Calculated properties

polar orthorhombic HfO2 (space group No. 29), substitutional Ti impurity at the Hf site adjacent to a substitutional N impurity at the O site (Ti_Hf–N_O), charge 0, spin 1/2, on the O site with 3 Hf at a mean 2.10 Å, about C1 symmetry, nucleus: Hf with 6 O at 2.02 to 2.26 Å and 1 N at 2.26 Å, 2.26 Å from the atom with the most spin by DFT-HSE06 (remark: hardly checked against measurements for such a metal; this charge is never the stable one; the electron may be partly the host's own; the isotropic part lacks core polarization) → A_iso(¹⁷⁷Hf) -14.8 MHz, dipolar ¹⁷⁷Hf hyperfine coupling constant T (A∥ = a_iso + 2T) -0.50 MHz
amorphous InGaO_x (In/Ga = 1/2), O atom (neighbours Ga at 1.89 Å (which has 6 O), In at 2.06 Å (5 O), In at 2.11 Å (5 O)), defect-free, quenched sample 3, 1 eV broadening, energy scale calibrated to ZnO's measured peak by r2SCAN with half a core hole (remark: not checked against measurements; a learned potential made the glass) → O K-edge σ_abs at peak 1 of 2 0.87 Mb, σ_abs at O K-edge peak 2 of 2 1.12 Mb
amorphous SiO2 surface with an OH density of 4.1 nm⁻², etch step (*O)2Si(OH)2 + HF(g) + NH3(g) → (*O)SiF(OH)2 + *OH + NH3(g) (HF breaking the Si-O back bond, with NH3 as the proton's relay), at a site where one Si atom starts bonded to O at 1.60, O at 1.63, O at 1.64, O at 1.64 Å, 1.45 nm² cell by r2SCAN+rVV10 (remark: this method missed its lab check on barriers; a higher saddle may lie on the way; one patch of a glass that a learned potential made; one site of one small amorphous model; the saddle covers only a later part of the step; the saddle covers only part of the step; the surface is metastable, as it has a lower form) → reverse activation energy from the adsorbed products 0.08 eV
ordered Hf0.5Zr0.5O2 (space group No. 7), interstitial H atom adjacent to a substitutional Ti impurity at the Hf site (H_i–Ti_Hf), polar orthorhombic phase, Hf and Zr in alternate (001) planes, charge -2, spin 1/2, about C1 symmetry, nucleus: O with 1 Ti at 2.05 Å, 2 Zr at 2.06 to 2.09 Å and 1 H at 2.32 Å, 2.05 Å from the atom with the most spin by DFT-HSE06 → local p-channel spin population (PAW-sphere projection) -0.008 electrons
α-GaN, substitutional Mn impurity at the Ga site adjacent to a substitutional F impurity at the N site (Mn_Ga–F_N), in its lowest form at each charge by DFT-r2SCAN (remark: not checked against measurements) → lowest principal value of the elastic dipole tensor for q = -1, E_F = E_VBM (positive = expansive) 3.9 eV, intermediate principal component of the defect elastic dipole in charge state -1, Fermi energy at the valence-band maximum, positive for a defect that expands the host 7.7 eV, maximum eigenvalue of the elastic dipole tensor P_ij for q = -1 and E_F = E_VBM (positive = expansive) 18.5 eV
TS of the addition reaction RuOF4(g) + HF(g) → Ru(OH)F5(g), triplet path by ωB97X-D3(BJ) (remark: spin-contaminated) → absolute frequency of the imaginary mode 1023 cm^-1, q_Hirshfeld (first reactant fragment) 0.02 e, integrated spin density on the atoms of reactant 1 1.98
the reaction Al(C2H5)3I* → Al(C2H5)2I* + C2H5* on Al/Sc-terminated Al3Sc(111) by harmonic transition-state theory on optB88-vdW//rev-vdW-DF2 (remark: the same calculation in rev-vdW-DF2 missed its lab check on barriers; the barrier may be far too high, as the top wasn't joined to the reactant; no saddle, as the path falls straight to the products) → log10(k_f/s⁻¹) at 200 °C 5.6, log10(k_f/s⁻¹) at 300 °C 6.6, log10(k_f/s⁻¹) at 400 °C 7.3
the reaction N2H4* → NH2NH* + H* on Mo(321) precovered with 3.6 N(CH3)2 per nm², 1.11 nm² cell by optB88-vdW//rev-vdW-DF2 (remark: not checked against measurements) → ΔE_rxn (species adsorbed separately) -1.43 eV
amorphous GaZnO_x (Ga/Zn = 2/1), O atom (bonded to 2 Ga and 1 Zn; 3.61 Å from the defect) at an O vacancy (charge 0; the missing O was bonded to 2 Ga and 1 Zn; nearest metals Ga at 1.4 Å, Ga at 1.7 Å, Zn at 2.3 Å, Ga at 3.1 Å and Ga at 3.1 Å) by HSE06 on r2SCAN geometries (remark: such values missed their lab check; a learned potential made the glass) → NQCC C_Q for ¹⁷O 5.83 MHz
bare, unpassivated (10-10) AlN, C atom (in C3H7O; bonded to 3 H and C; C-C 1.54 Å) of reacted iPrOH (split into C3H7O (on Al) and H (on N)), coverage 1.08 per nm² by PBEsol ΔSCF on r2SCAN+rVV10 geometries (remark: not checked against measurements; other products may be lower) → C 1s chemical shift with respect to C bonded to 3 H and C in isopropyl alcohol vapor, averaged over 2 atoms -1.06 eV
zincblende GaAs (space group No. 216), substitutional Zn impurity at the Ga site adjacent to a substitutional Te impurity at the As site (Zn_Ga–Te_As), charge 0, atom: Zn with 3 As at 2.41 Å and 1 Te at 2.68 Å, part of the defect by HSE06 ΔSCF on r2SCAN geometries (remark: such values missed their lab check, which had only other elements; one k-point can split like atoms by about 0.3 eV) → ΔE_B(Zn 2p) relative to Zn_Ga (q = -1) 0.48 eV
isolated Mo adatom at a close-packed step edge of V(110) by transition-state theory on r2SCAN+rVV10 with PBEsol's prefactor (remark: this method missed its lab check on barriers; the adatom is metastable, as it's lower once it enters or rearranges the surface) → terrace diffusion hop rate per path at 25 °C 7.4e+08 s⁻¹, terrace diffusion hop rate per path at 100 °C 3.6e+09 s⁻¹, terrace diffusion hop rate per path at 250 °C 2.2e+10 s⁻¹, terrace diffusion hop rate per path at 400 °C 5.9e+10 s⁻¹
Nb2N (space group P-31m), Li on Nb's site by optB86b-vdW on r2SCAN geometries (remark: not checked against measurements) → defect formation energy of dissolved Li, chemical potentials fixed by bulk Li and bulk Nb 1.26 eV
reaction WO2Cl2(g) + SiH2Cl2(g) → WO2(SiHCl2)Cl(g) + HCl(g) by transition-state theory with Eckart tunneling on PW6B95-D3(BJ)//ωB97X-D3(BJ) (remark: not checked against measurements) → log₁₀ of the second-order rate constant (cm³ molecule⁻¹ s⁻¹) in the infinite-pressure limit at 100 °C -38.5, log₁₀ of the second-order rate constant (cm³ molecule⁻¹ s⁻¹) in the infinite-pressure limit at 200 °C -33.4, log₁₀ of the second-order rate constant (cm³ molecule⁻¹ s⁻¹) in the infinite-pressure limit at 300 °C -30.1, log₁₀ of the second-order rate constant (cm³ molecule⁻¹ s⁻¹) in the infinite-pressure limit at 400 °C -27.8
B4 ZnO, O monovacancy adjacent to a substitutional N impurity at the O site (V_O–N_O), charge +1, Cs symmetry by HSE06 at r2SCAN's lattice → ⟨d(N–Zn)⟩ over 4 Zn neighbors of the defect N 1.908 Å
amorphous phase of In-Ga-Zn-O with 1:3:6 cation stoichiometry, O atom (bonded to 1 Ga and 2 Zn; 3.24 Å from the defect) at an O vacancy (charge +2; the missing O was bonded to 4 Zn; nearest metals Zn at 2.4 Å, Zn at 2.8 Å, Zn at 3.0 Å, Zn at 3.1 Å and Ga at 3.6 Å) by DFT-r2SCAN (remark: such values missed their lab check; a learned potential made the glass; includes a lasting rearrangement of the glass) → NQCC C_Q for ¹⁷O 2.65 MHz, electric-field-gradient (EFG) asymmetry η 0.75
amorphous phase of In-Ga-Zn-O with 1:3:2 cation stoichiometry, O atom (neighbours Ga at 1.87 Å (which has 4 O), Ga at 1.88 Å (4 O), In at 2.16 Å (5 O); 2.72 Å from the defect) at an O vacancy (charge +2; the missing O was bonded to 2 In and 1 Ga; nearest metals In at 2.2 Å, Ga at 2.8 Å, In at 3.0 Å, Zn at 3.2 Å and Ga at 3.3 Å) by r2SCAN with half a core hole (remark: such values missed their lab check; a learned potential made the glass) → O K-edge absorption onset shift relative to the same atom without the defect -0.75 eV, defect-induced shift of the same atom's O K-edge absorption centroid -0.18 eV
amorphous InGaO_x (In/Ga = 1/5), Ga atom (bonded to 4 O; 3.85 Å from the defect) at an O vacancy holding one H (charge -1; as H on metal; the missing O was bonded to 1 In and 2 Ga; nearest metals In at 1.9 Å, Ga at 2.0 Å, Ga at 2.8 Å, Ga at 3.5 Å and Ga at 3.6 Å) by HSE06 on r2SCAN geometries (remark: such values missed their lab check; a learned potential made the glass; it may ionize in a larger cell; metals trap two of the electrons, and in HSE06 such forms are almost never as stable as charge +1) → ⁷¹Ga quadrupole coupling C_Q (eQV_zz/h) -12.3 MHz
a single Zr adatom at a close-packed step of fcc Co(100) by r2SCAN+rVV10 (remark: this method missed its lab check on barriers) → upper-terrace surface diffusion activation energy, hop mechanism 0.253 eV, E_d for hopping along the lower side of the step edge 0.093 eV, E_hop for descent over the step (from the upper edge) 0.791 eV, Schwoebel barrier for hopping over the step edge (descent saddle less terrace saddle) 0.606 eV, exchange barrier for interlayer transport down the step, measured from the upper-edge site 0.475 eV, ES barrier for descent by exchange, E_saddle(step) − E_saddle(terrace) 0.290 eV
α-Al2O3, substitutional F impurity at the O site adjacent to a substitutional Cl impurity at the O site (F_O–Cl_O), charge +1, spin 1/2, about C1 symmetry, nucleus: F with 2 Al at 1.77 to 1.81 Å, part of the defect, 2.51 Å from the atom with the most spin by DFT-HSE06 (remark: this charge is never the stable one; in a test radical the isotropic part was over 25% off the all-electron value) → Fermi contact hyperfine constant for ¹⁹F 1513 MHz, ¹⁹F axial hyperfine parameter (A∥ − a_iso)/2 110 MHz
reaction Ir(hfac)(CO)2* → Ir(CO)2* + hfac* on Ir(211) precovered with 7.7 O per nm², 1.82 nm² cell, hfac: hexafluoroacetylacetonate by harmonic transition-state theory on RPBE//rev-vdW-DF2 (remark: may be too fast, as any rise to the separated fragments isn't counted) → log10 γ (reaction probability per gas-phase collision with the surface, no blocking by the layer, 300 °C) -24.6
atomic I adlayer on the Al/Cu-terminated θ-CuAl2(101) surface, 1.41 nm² cell by optB88-vdW//rev-vdW-DF2 (remark: not checked against measurements) → adsorbate formation energy averaged over the layer, 0.7 nm⁻², with the chemical potential set by I2(g) -1.76 eV, adsorbate formation energy averaged over the layer, 2.1 nm⁻², with the chemical potential set by I2(g) -1.78 eV, adsorbate formation energy averaged over the layer, 3.6 nm⁻², with the chemical potential set by I2(g) -1.77 eV, adsorbate formation energy averaged over the layer, 4.3 nm⁻², with the chemical potential set by I2(g) -1.77 eV, adsorbate formation energy averaged over the layer, 5.0 nm⁻², with the chemical potential set by I2(g) -1.68 eV, adsorbate formation energy averaged over the layer, 6.4 nm⁻², with the chemical potential set by I2(g) -1.60 eV
N(ads) on bare Ni(100), atomic adsorption, coverage 1.04 per nm² by rev-vdW-DF2 → minimum N-Ni distance between adsorbate N and surface Ni 1.82 Å
amorphous phase of In-Ga-Zn-O with 1:2:1 cation stoichiometry, O atom (bonded to 1 In, 1 Ga and 1 Zn; 3.37 Å from the defect) at interstitial H (charge -1; as a hydroxyl; nearest metals Ga at 2.2 Å, Zn at 2.4 Å, Zn at 2.5 Å, Ga at 2.5 Å and Zn at 2.6 Å) by DFT-r2SCAN (remark: such values missed their lab check; a learned potential made the glass; metals trap two of the electrons, and in HSE06 such forms are almost never as stable as charge +1; includes a lasting rearrangement of the glass) → NQCC C_Q for ¹⁷O 5.41 MHz, electric-field-gradient (EFG) asymmetry η 0.34
the gas-phase dissociative electron attachment e⁻ + As(NH2)(OtBu)2 → As(OtBu)2 + NH2⁻ by ωB97M-V//ωB97X-D3(BJ) (remark: not checked against measurements) → thermochemical onset at 0 K 2.43 eV
an N dangling bond (backed by two Si and one Ga) with added H near the interface of Si3N4 on the polar faces of Al0.25Ga0.75N, 1.3 Å into the amorphous Si3N4 from interface 1, the metal face, (0001), of Al0.25Ga0.75N against Si3N4 by DFT-HSE06 (remark: one site in one model; a lower structure may be missing; a form with H as a separate proton is probably lower; not checked against measurements) → energy cost of removing the bound H as a free atom with the Fermi energy at the valence band edge E_v of Al0.25Ga0.75N 3.27 eV
MgO (space group Fm-3m), recoiling O atom, bonded to 6 Mg, 184-atom cell at 0 K, kicked along [0.63 1 -0.58], 40° from pointing at a bonded neighbour, on a line that passes 0.9 Å from the Mg atom 3.5 Å ahead, one trajectory after a recoil of 81 eV by PBEsol on r2SCAN geometries (remark: not checked against measurements) → excess potential energy ΔE_pot over the pristine lattice at the trajectory's highest-energy snapshot 50.34 eV
InN (P63mc) with C on 1.39% of the In sites (4.5×10²⁰ cm⁻³), periodic array of neutral dopants, at the undoped r2SCAN lattice, site symmetry m, no spin-orbit coupling by LAK on r2SCAN geometries (remark: the same calculation in HSE06 missed its lab check) → optical effective mass for E ∥ c (pure host, rigid bands, equal electron count) 0.307 m₀, in-plane (⊥ c) electron optical mass for the rigid-band host at equal carrier concentration 0.334 m₀
diffusion of the B interstitial or interstitialcy along the Σ3 (111)[1-10] symmetric tilt grain boundary in diamond-cubic Si, charge 0 by DD-PBE0 (remark: not checked against measurements; a filled level lies in the conduction band, so the defect's own charge may not be the cell's; its electronic state is unsure) → E_seg vs. the same defect in bulk Si (negative = bound) -0.29 eV
gaseous Si(OMe)3(Me-amd), name: (N,N'-dimethylacetamidinato)trimethoxysilane by G0W0@ωB97X-D3(BJ)//ωB97X-D3(BJ) → BE of occupied level 19 (levels counted from the highest, degeneracies grouped) 15.8 eV, BE of occupied level 20 (levels counted from the highest, degeneracies grouped) 15.9 eV, BE of occupied level 21 (levels counted from the highest, degeneracies grouped) 16.4 eV, BE of occupied level 22 (levels counted from the highest, degeneracies grouped) 17.2 eV, BE of occupied level 23 (levels counted from the highest, degeneracies grouped) 18.4 eV
elementary step SiHI2* → SiI2* + H* on the Si termination of Mo3Si(110) at 5.9 nm⁻² O precoverage, 1.35 nm² cell by harmonic transition-state theory on RPBE//rev-vdW-DF2 (remark: the layer rearranges into a higher form than its reference, and a lower one may exist) → log10(k_f/s⁻¹) at 200 °C 5.3, log10(k_f/s⁻¹) at 300 °C 6.7, log10(k_f/s⁻¹) at 400 °C 7.6
amorphous In-Zn oxide (In:Zn = 1:3), O atom (bonded to 1 In and 3 Zn; 3.11 Å from the defect) at an O vacancy holding one H (charge +1; as H on metal; the missing O was bonded to 4 Zn; nearest metals Zn at 1.9 Å, Zn at 2.0 Å, Zn at 2.1 Å, Zn at 2.7 Å and Zn at 3.4 Å) by DFT-r2SCAN (remark: not checked against measurements; a learned potential made the glass; without the cell's charged background, about 0.2 eV higher per unit of positive charge; with the core hole its sign may differ) → O 1s binding energy shift in the initial-state approximation, relative to the O mean in the pristine film 0.31 eV, initial-state chemical shift of the O 1s XPS binding energy from the same atom's defect-free value 0.15 eV